Computed values

## Co-Pt-Ni compound Co2PtNi2 (space group R3m, rhombohedral), (11-20)-oriented surface, 7.7 Å film
MACE-MPA-0 (machine-learned potential) results
specific surface energy: 2.23 J/m2